First-principles data

Formula	Space group	System	Theory	Result
AgSn$_{2}$As$_{3}$	No. 9	at 300 K	r2SCAN+rVV10	median heat-carrier MFP 110 nm; median group velocity of heat-carrying phonons 1.8 km s⁻¹; median heat-carrier lifetime 54 ps
Sr$_{3}$Sn$_{2}$O$_{7}$	No. 139	holes	r2SCAN + SOC	S (600 K, doping 1e+18 cm⁻³) 745 μV/K; S (600 K, doping 1e+19 cm⁻³) 547 μV/K; S (600 K, doping 1e+20 cm⁻³) 352 μV/K; S (600 K, doping 1e+21 cm⁻³) 179 μV/K